Simulation summary

- SSeSi (space group Cmmm): r2SCAN+D3(BJ) calculated Eg (direct) 2.474 eV
- CdHgS₄Zn₂ (space group R3m): PBEsol wavenumber of the lowest-lying optical phonon at the Brillouin zone centre (negative if imaginary) 27.78 cm^-1
- CdMgSe₅Zn₃ (space group R3m): PBEsol E_form -0.74 eV/atom
- CoCu₂O₄Sr (space group P4/mmm): PBEsol average volume per atom 12.9 Å^3/atom
- lithium hexafluoroarsenate (LiAsF₆) (space group C2/m): r²SCAN calculated Eg (direct) 6.530 eV
- BrFr₂I₃Tl₂ (space group Pm), under uniaxial strain of +2% in the [001] direction: r²SCAN average volume per atom 50.4 Å^3/atom
- BrCl₄IK₂S (space group I4): PBEsol hole effective mass (harmonic mean over directions) 1.215 mₑ, VRH shear modulus G 5.08 GPa, VRH Young's modulus 13.46 GPa, max. Γ phonon freq. (computed cell) 338.1 cm^-1, mixing energy relative to K₂SCl₄Br₂ and K₂SCl₄I₂ in the I4/m structure 4.542 meV atom⁻¹, Poisson's ratio (Voigt–Reuss–Hill average) 0.325
- BrF₃Sn₂ (space group Cmcm), constrained to the Sn₂F₃I lattice: DD-PBE0 calculated bandgap 4.44 eV
- CuHfHgNaSSe₃ (space group P1): PBEsol (remark: doubtful) average ε∞ 8.126, n_avg (long-wavelength limit, mean over directions) 2.851
- AgLaO (space group P4/nmm): HSE06 E_form -2.05 eV/atom
- ZrTi2Se6 (space group P-3m1): LDA wavenumber of the lowest-lying optical phonon at the Brillouin zone centre (negative if imaginary) 27.16 cm^-1
- Ga₂ScZr₃ (space group P4̄m2): HSE03 calculated bandgap 0.00 eV
- FrPdSe2 (space group Cmcm): r²SCAN mean density of states in a window of roughly ±0.2 eV centred on EF 0.850 states/eV per atom
- Ag3AlIn2Te6 (space group C2): HSE06 E_form -0.43 eV/atom
- L12 GeNi₃ (space group Pm3̄m), (111)-plane biaxial strain: -4.5%: PBEsol+DMFT calculated bandgap 0.00 eV
- AlO₆ScW (space group P3̄1c): BEEF-vdW wavenumber of the lowest-lying optical phonon at the Brillouin zone centre (negative if imaginary) 102.9 cm^-1